| Formula | System | Functional | Remark | Result |
|---|---|---|---|---|
| a 5-atom Mn cluster on α-cristobalite SiO2(101) with 4.9 single silanols per nm² | lowest form found, unreacted with the surface | PBEsol | the same calculation in r2SCAN+rVV10 missed its lab check; rests on an intact structure that is metastable against reacting with the surface; its magnetic state differs between methods | cluster binding energy per atom vs. separated adatoms on the surface (positive = bound) 1.34 eV; Eb/n relative to isolated gas-phase atoms (positive = bound) 1.83 eV; splitting energy into 3-atom + 2-atom adsorbed clusters 3.75 eV |
| Ti_2 on O-terminated TiN(111), O filling every site of the next N layer | lowest form found, unreacted with the surface | PBEsol | the same calculation in r2SCAN+rVV10 missed its lab check; an idealized termination | cluster binding energy per atom vs. separated adatoms on the surface (positive = bound) -0.52 eV; reaction energy for cluster(N) → cluster(N−1) + isolated adatom, all adsorbed -1.04 eV; energy per atom above the bulk-metal reference 0.01 eV; Eb/n relative to isolated gas-phase atoms (positive = bound) 5.81 eV |
| a 4-atom Pt cluster on bare AlN(10-10) | lowest form found, unreacted with the surface | rev-vdW-DF2 | the same calculation in r2SCAN+rVV10 missed its lab check; a larger cell may hold a lower, longer shape | cluster binding energy per atom vs. separated adatoms on the surface (positive = bound) 0.65 eV; reaction energy for cluster(N) → cluster(N−1) + isolated adatom, all adsorbed 1.18 eV; energy per atom above the bulk-metal reference 1.04 eV; splitting energy into 2-atom + 2-atom adsorbed clusters 1.79 eV |
| molybdenum cluster (n = 6) on a bare monoclinic-phase HfO2(-111) substrate | lowest form found, unreacted with the surface | HSE06+D3(BJ)//r2SCAN+rVV10 | the same calculation in r2SCAN+rVV10 missed its lab check; rests on an intact structure that is metastable against reacting with the surface | cluster binding energy per atom vs. separated adatoms on the surface (positive = bound) 2.26 eV |
| 2-atom Ni nanocluster on the hydroxylated α-Al2O3(0001) surface carrying 15.3 bridging OH per nm² | lowest form found, unreacted with the surface | HSE06+D3(BJ)//r2SCAN+rVV10 | the same calculation in r2SCAN+rVV10 missed its lab check | cluster binding energy per atom vs. separated adatoms on the surface (positive = bound) 0.65 eV; reaction energy for cluster(N) → cluster(N−1) + isolated adatom, all adsorbed 1.30 eV; Eb/n relative to isolated gas-phase atoms (positive = bound) 1.67 eV |
| Ru(0001)-supported Ag6 cluster | lowest form found, unreacted with the surface | PBEsol | the same calculation in r2SCAN+rVV10 missed its lab check | cluster binding energy per atom vs. separated adatoms on the surface (positive = bound) 0.19 eV; reaction energy for cluster(N) → cluster(N−1) + isolated adatom, all adsorbed 0.30 eV; energy per atom above the bulk-metal reference -0.06 eV; Eb/n relative to isolated gas-phase atoms (positive = bound) 3.15 eV; splitting energy into 4-atom + 2-atom adsorbed clusters 0.46 eV; splitting energy into 3-atom + 3-atom adsorbed clusters 0.44 eV |
| cluster of 6 copper atoms on an octahedrally coordinated (1T) PtSe2 monolayer | lowest form found, unreacted with the surface | r2SCAN+rVV10 | this method missed its lab check | cluster binding energy per atom vs. separated adatoms on the surface (positive = bound) 0.64 eV; reaction energy for cluster(N) → cluster(N−1) + isolated adatom, all adsorbed 1.18 eV; energy per atom above the bulk-metal reference 1.36 eV; Eb/n relative to isolated gas-phase atoms (positive = bound) 2.77 eV; splitting energy into 4-atom + 2-atom adsorbed clusters 1.91 eV |
| 3-atom Mo cluster on bare bixbyite In2O3(111) | lowest form found, including any reaction with the surface | PBEsol | the same calculation in r2SCAN+rVV10 missed its lab check; it reacts with the surface, and a lower structure may well be missing | cluster binding energy per atom vs. separated adatoms on the surface (positive = bound) -0.22 eV; energy per atom above the bulk-metal reference 0.86 eV; Eb/n relative to isolated gas-phase atoms (positive = bound) 6.26 eV |
| a 2-atom Pt cluster on monolayer WS2 | lowest form found, unreacted with the surface | r2SCAN+rVV10 | this method missed its lab check | cluster binding energy per atom vs. separated adatoms on the surface (positive = bound) 0.27 eV; reaction energy for cluster(N) → cluster(N−1) + isolated adatom, all adsorbed 0.54 eV; energy per atom above the bulk-metal reference 3.05 eV; Eb/n relative to isolated gas-phase atoms (positive = bound) 3.06 eV |
| a 4-atom Ni cluster on bare ZrN(100) | lowest form found, unreacted with the surface | RPBE | the same calculation in r2SCAN+rVV10 missed its lab check; the flat form isn't level | cluster binding energy per atom vs. separated adatoms on the surface (positive = bound) 0.57 eV; reaction energy for cluster(N) → cluster(N−1) + isolated adatom, all adsorbed 1.01 eV; energy per atom above the bulk-metal reference 0.82 eV; Eb/n relative to isolated gas-phase atoms (positive = bound) 3.32 eV; splitting energy into 2-atom + 2-atom adsorbed clusters 0.72 eV |
| Ir(111)-supported Al2 cluster | lowest form found, unreacted with the surface | RPBE | the same calculation in r2SCAN+rVV10 missed its lab check | cluster binding energy per atom vs. separated adatoms on the surface (positive = bound) 0.04 eV; reaction energy for cluster(N) → cluster(N−1) + isolated adatom, all adsorbed 0.08 eV; energy per atom above the bulk-metal reference -0.82 eV; Eb/n relative to isolated gas-phase atoms (positive = bound) 3.98 eV |
| a 4-atom Al cluster on bare Ge(100), with buckled dimers (p(2×2)) | lowest form found, unreacted with the surface | HSE06+D3(BJ)//r2SCAN+rVV10 | the same calculation in r2SCAN+rVV10 missed its lab check | cluster binding energy per atom vs. separated adatoms on the surface (positive = bound) 0.52 eV; Eb/n relative to isolated gas-phase atoms (positive = bound) 3.37 eV; splitting energy into 2-atom + 2-atom adsorbed clusters -0.68 eV |
| a 6-atom Ta cluster on Ti(0001) | lowest form found, unreacted with the surface | RPBE | the same calculation in r2SCAN+rVV10 missed its lab check; the slab's magnetism may be an artefact | cluster binding energy per atom vs. separated adatoms on the surface (positive = bound) 1.13 eV; reaction energy for cluster(N) → cluster(N−1) + isolated adatom, all adsorbed 1.41 eV; energy per atom above the bulk-metal reference 0.82 eV; Eb/n relative to isolated gas-phase atoms (positive = bound) 6.65 eV; splitting energy into 4-atom + 2-atom adsorbed clusters 1.76 eV; splitting energy into 3-atom + 3-atom adsorbed clusters 0.84 eV |
| Sn4 cluster on H-terminated Si(111) (one H per top Si atom) | lowest form found, unreacted with the surface | HSE06+D3(BJ)//r2SCAN+rVV10 | the same calculation in r2SCAN+rVV10 missed its lab check; rests on an intact structure that is metastable against reacting with the surface; the flat form isn't level | cluster binding energy per atom vs. separated adatoms on the surface (positive = bound) 1.55 eV; Eb/n relative to isolated gas-phase atoms (positive = bound) 2.48 eV; splitting energy into 2-atom + 2-atom adsorbed clusters 3.07 eV |
| graphene-supported Sn_2 cluster | lowest form found, unreacted with the surface | PBEsol | the same calculation in r2SCAN+rVV10 missed its lab check | cluster binding energy per atom vs. separated adatoms on the surface (positive = bound) 1.04 eV; reaction energy for cluster(N) → cluster(N−1) + isolated adatom, all adsorbed 2.09 eV |
| Co(0001)-supported Pt3 cluster | lowest form found, unreacted with the surface | RPBE | the same calculation in r2SCAN+rVV10 missed its lab check | cluster binding energy per atom vs. separated adatoms on the surface (positive = bound) 0.26 eV; reaction energy for cluster(N) → cluster(N−1) + isolated adatom, all adsorbed 0.58 eV; energy per atom above the bulk-metal reference 0.17 eV; Eb/n relative to isolated gas-phase atoms (positive = bound) 4.66 eV |